DFT results

the strontium niobium oxide Sr6Nb7O21 (R-3) was studied in r²SCAN, where its average Bader charge of Sr equals 1.64 e, its average Bader charge of Nb equals 2.61 e and its average Bader charge of O equals -1.34 e.

Co2NiPdAl4 intermetallic (R-3m) was studied in r²SCAN, where its average Bader charge of Co equals -1.53 e, its average Bader charge of Ni equals -2.00 e, its average Bader charge of Pd equals -2.46 e and its average Bader charge of Al equals 1.88 e.